Calculated properties

- monoclinic ZrO<sub>2</sub>, carbon on the oxygen site adjacent to niobium on the zirconium site (C<sub>O</sub>–Nb<sub>Zr</sub>), charge -2, spin 1/2, on the O site with 4 Zr at a mean 2.21 Å, about C1 symmetry, nucleus: Nb with 1 C at 2.02 Å and 6 O at 2.10 to 2.33 Å, part of the defect and with the most spin: DD-PBE0 on HSE06 geometries (remark: not checked against measurements; the sign means little, as η is near 1) quadrupole coupling eQVzz/h of ⁹³Nb 99.7 MHz
- h-BN (P63/mmc), vacancy of N next to interstitial H, at the measured lattice, charge 0, atom: B with 2 N at 1.44 to 1.51 Å, 1.3 Å from the defect: r²SCAN ΔSCF (remark: such values missed their lab check, which had only other elements) core-level B 1s binding-energy shift (relative to the perfect crystal) -0.12 eV, initial-state part of the B 1s shift (relative to the perfect crystal) 0.68 eV, final-state (screening) part of the B 1s shift (relative to the perfect crystal) -0.80 eV
- CdMg<sub>3</sub>Te<sub>4</sub> (P-43m), tantalum on the magnesium site (Ta<sub>Mg</sub>), ordered phase of the alloy: DD-RSH-CAM distance from the Ta atom to its nearest neighbour, Te (charge +3) 2.62 Å, displacement of the Ta atom from the lattice site (charge +3) 0.02 Å, distance from the Ta atom to its nearest neighbour, Te (charge +2) 2.68 Å, displacement of the Ta atom from the lattice site (charge +2) 0.01 Å, distance from the Ta atom to its nearest neighbour, Te (charge +1) 2.73 Å, displacement of the Ta atom from the lattice site (charge +1) 0.01 Å
- a single Mo adatom on Al(111) with Zn in a quarter of its top layer: r²SCAN+rVV10 (remark: a lower site may have been missed; functionals disagree on its spin; the added element's arrangement is assumed) distance to the nearest Al atom (at the easiest hop's saddle) 2.50 Å, height above the clean surface's outermost atom (at the easiest hop's saddle) 1.69 Å, magnitude of its Hirshfeld spin moment (at the easiest hop's saddle) 3.03 μB
- (100)-oriented HfF<sub>4</sub> surface, ligand transfer F* + SiHCl(CH3)2 → H* + SiFCl(CH3)2, which hands H to a top Hf atom (originally bonded to 6 F), 1.52 nm² supercell: r²SCAN+rVV10 Bader charge of the reacting Hf atom at the transition state 2.83 e, Bader charge of the reacting F atom at the transition state -0.81 e, Bader charge of the reacting Si atom at the transition state 2.94 e, Bader charge of the reacting H atom at the transition state -0.58 e
- interface-adjacent O vacancy for o-HfO<sub>2</sub>(100) on a-SiO<sub>2</sub>, 5.0 Å into the amorphous SiO2 from interface 1, total charge 0, reaction: Si-Si + H2O → Si-OH + H-Si: r²SCAN+rVV10 (remark: one path at one site in one model; may include a change elsewhere in the stack; the products have a lower arrangement; not checked against measurements) reverse barrier 2.52 eV
- amorphous 3:2:1 indium-gallium-zinc oxide, O atom (bonded to 2 In, 1 Ga and 1 Zn; 2.62 Å from the defect) at an O vacancy (charge 0; the missing O was bonded to 1 In, 1 Ga and 1 Zn; nearest metals Zn at 1.5 Å, Ga at 1.7 Å, In at 2.5 Å, In at 3.1 Å and Ga at 3.4 Å): r2SCAN meta-GGA (remark: such values missed their lab check; a learned potential made the glass) quadrupole coupling C_Q of ¹⁷O -2.40 MHz, field-gradient asymmetry η 0.78
- clean, 2×1-reconstructed (001) face of silicon, band of the rock of CH3 bonded to Ge (mixed with the scissor of GeH2 bonded to C and Si; the lower in wavenumber of 2 such; one mode per cell) at the reacting site after the step GeH3CH3(g) → GeH2CH3* + H* (at the two atoms of one dimer (bare Si and bare Si)), 2.4 nm² surface cell: rev-vdW-DF2 (remark: the product may have lower forms) harmonic wavenumber 796 cm-1